With HSE06, we obtain for the iridium aluminum oxide IrAlO4 (space group Cmmm, no. 65) a density of states within about 0.2 eV of the Fermi level of 0.277 states/eV per atom.

Calculations on K2SnTeO6 (space group R3, no. 146) with PBEsol yield a lowest optical phonon at the zone centre (negative if imaginary) of 129.2 cm⁻¹, a mean electronic relative permittivity of 3.259, a long-wavelength refractive index (mean over directions) of 1.805 and a birefringence (extraordinary less ordinary index) of -0.194.

With PET-OMAD-S (machine-learned potential), we obtain for the titanium molybdenum vanadium carbide Ti4MoV3C4 (space group R3m, no. 160) a lowest optical phonon at the zone centre (negative if imaginary) of 184.8 cm⁻¹.

With PBEsol, we obtain for CaNiGa2 intermetallic (space group Cmcm, no. 63) a computed band gap of 0.00 eV.